Simulation summary

## SnCu2Ag (I-4m2)
DFT (LDA) results
formation enthalpy: 0.06 eV/atom

## Ga5InSb6 (P3m1)
hybrid DFT (HSE06) results
formation enthalpy: -0.22 eV/atom

## AlTaMoC (P63mc)
r2SCAN+SOC results
formation enthalpy: -0.40 eV/atom

## InSrCsI6 (P312)
vdW-DF3-opt2 results
remark: doubtful: it relaxed to a cell whose proportions differ from the given one's by over 8%
formation enthalpy: -1.42 eV/atom

## Mg4SSe2Te (Pmm2)
DFT (LDA) results
formation enthalpy: -1.19 eV/atom

## CuSrLiF6 (P312)
r2SCAN+D4 results
formation enthalpy: -2.91 eV/atom

## Sn2Pb3MgTe6 (C2/m)
r2SCAN+rVV10 results
remark: doubtful: it includes the strain energy of another functional's geometry
formation enthalpy: -0.49 eV/atom

## Ti6CO2 (P-31m)
hybrid DFT (HSE06) results
remark: doubtful: it includes the strain energy of another functional's geometry
formation enthalpy: -1.49 eV/atom